Calculated properties

(110) Co3CuAl4 surface (space group P2/m, No. 10), thickness t = 11.5 Å; PBEsol; γ_surf: 1.98 J m⁻²
L12 Fe3Ga, substitutional beryllium on the iron site, 8.33% Be-doped; PBEsol; N(E) within ~0.4 eV of E_F: 0.650 states/eV per atom; degree of spin polarisation around E_F: -38.60 %; net spin magnetization integrated over the cell: 24.08 μB; largest on-site spin moment: 2.311 μB
SrCaSn (space group F-43m, No. 216); SCAN; average electron effective mass: 0.47 m_0
Cd2SnGeAs4 (space group I-42m, No. 121); PET-OMat-S (machine-learned potential) (remark: without LO-TO splitting); highest phonon wavenumber at q = 0 (without LO–TO splitting): 240 cm⁻¹
diplatinum silicide (space group P31m, No. 157), substitutional chromium on the platinum site (4-fold site), 1 of 18 replaced; r2SCAN (remark: doubtful: it includes the strain energy of another functional's geometry); ΔE_sub: 0.88 eV
Ba2Sc2O5 (space group Ima2), neutral Cu interstitial, 36-atom cell; r²SCAN+D3(BJ); net spin magnetization integrated over the cell: 1 μB; largest on-site spin moment: 0.082 μB
(101) Ti2Ni surface (space group I4/mmm, No. 139), thickness t = 14.2 Å; r2SCAN; N(E) within ~0.2 eV of E_F: 0.880 states/eV per atom
Cs2Ni3S4 (space group P63/mmc, No. 194), substitutional bromine on the sulfur site (site 1 of 2), 1 of 16 replaced; r²SCAN+rVV10; net spin magnetization integrated over the cell: 1 μB; largest on-site spin moment: 0.262 μB